Calculated properties

When Al1 Ga6 N3 Sb4 (Imm2) is calculated with PET-OMAD-S (machine-learned potential), the Voigt–Reuss–Hill shear modulus is 19.57 GPa, the Young's modulus E in the Hill approximation is 54.35 GPa, the VRH Poisson's ratio is 0.388, the polycrystalline P-wave velocity is 4.289 km s⁻¹, the aggregate shear-wave velocity VS is 1.832 km s⁻¹ and the ΘD (elastic) is 227.8 K.
We ran DFT-PBEsol on Ge1 Pb11 (P31m) and found that its volume per atom is 39 Å³/atom.
When bcc Ag (ε_[001] = +1.2%, uniaxial) is calculated with DFT-r2SCAN, the calculated band gap is 0.0 eV. When unstrained Ag (Fm-3m) is measured, the band gap is 0 eV (a metal, no gap).
We ran DFT-r2SCAN on Fe4 Hf3 V1 (P4/mmm) (remark: doubtful) and found that its DOS near EF (about ±0.2 eV) is 0.595 states/eV per atom, its spin polarisation in the vicinity of the Fermi level is 12.84 %, its Voigt–Reuss–Hill shear modulus is 70.01 GPa, its Young's modulus E in the Hill approximation is 176.7 GPa, its elastic constant C11 is 224.9 GPa and its elastic constant C12 is 47.54 GPa.
When Ag1 Au1 Mg3 Rh1 Y3 (P6̄) is calculated with vdW-DF3-opt2, the volume per atom is 22 Å³/atom.
When Ba2 O6 Sn1 Zr1 (P4/mmm) is calculated with MACE-MPA-0 (machine-learned potential), the formation energy is -2.9 eV atom⁻¹.
When Mo2 Nb1 S3 Se3 (Cm) is calculated with GFN1-xTB (tight binding), the calculated band gap is 0.0 eV.
When Ba4 P1 Rh1 (C2/m) ((001) in-plane biaxial strain of +0.8%) is calculated with DFT-PBEsol, the volume per atom is 46 Å³/atom.